Within GGA-PBE, Hg2Mg (space group C2/m, No. 12) is found to have a mean density of states in a window of roughly ±0.2 eV centred on E_F of 0.296 states/eV per atom.
the Mo6Ti(110) surface (space group C2/m, No. 12) (8.6 Å thick layer) was studied in r²SCAN, where its mean density of states in a window of roughly ±0.2 eV centred on E_F equals 0.864 states/eV per atom.
Within GGA-PBEsol, the (010) surface of HfTi (space group Cm) (9.2 Å film) is found to have a mean density of states in a window of roughly ±0.2 eV centred on E_F of 1.124 states/eV per atom.
Within WC, a (110) surface slab of Nb (about 9 Å thick, with gold in place of the outermost niobium) is found to have a mean density of states in a window of roughly ±0.2 eV centred on E_F of 0.884 states/eV per atom.
Within WC, the hcp Cu(0001) surface (10.3 Å thick layer) is found to have a mean density of states in a window of roughly ±0.2 eV centred on E_F of 0.353 states/eV per atom.
the CuAl(11-20) surface (space group R-3m, No. 166) (8.3 Å thick layer) was studied in GGA-PBEsol, where its mean density of states in a window of roughly ±0.2 eV centred on E_F equals 0.442 states/eV per atom.
the Ag(110) surface (7.1 Å thick layer) was studied in SCC-DFTB (tight binding), where its mean density of states in a window of roughly ±0.2 eV centred on E_F equals 0.327 states/eV per atom.
Within GGA-PBEsol, the (110) surface of Ru2CoPtAl4 (space group P4/mmm) (8.4 Å film) is found to have a mean density of states in a window of roughly ±0.2 eV centred on E_F of 0.702 states/eV per atom.
Within GGA-PBE, the AuPd(110) surface (space group P4/nmm, No. 129) (6.1 Å thick layer) is found to have a mean density of states in a window of roughly ±0.2 eV centred on E_F of 1.103 states/eV per atom.
Within GGA-PBEsol, the (100) surface of HfTaNbC3 (space group Imm2) (9.5 Å film) is found to have a mean density of states in a window of roughly ±0.2 eV centred on E_F of 0.333 states/eV per atom.
Within DFT-LDA, the (001) surface of rock-salt HfC (space group Fm-3m) (20.9 Å film) is found to have a mean density of states in a window of roughly ±0.2 eV centred on E_F of 0.121 states/eV per atom.
Within GGA-PBEsol, the (010) surface of PtPd2Ni3Si3 (space group Amm2) (15.7 Å film) is found to have a mean density of states in a window of roughly ±0.2 eV centred on E_F of 0.297 states/eV per atom.